Calculated properties

mBJ gives GeMg3O4 in R-3m (remark: doubtful) a directional harmonic mean hole mass ⟨1/mh*⟩⁻¹ of 4.118 m_0.

DFT (r2SCAN) predicts that ordered Al₂Se₂Te₀.₅S₀.₅ in Pmm2, no. 25 has a directional harmonic mean hole mass ⟨1/mh*⟩⁻¹ of 1.550 m_0.

LAK gives ZnSnSSe in P3m1, no. 156 ((0001)-plane biaxial strain: +2%) a directional harmonic mean hole mass ⟨1/mh*⟩⁻¹ of 0.438 m_0.

DFT (PBEsol) predicts that MgNa₄Si₂Se₆ in C2, no. 5 (-2% [100] uniaxial strain) (remark: doubtful) has a directional harmonic mean hole mass ⟨1/mh*⟩⁻¹ of 1.188 m_0.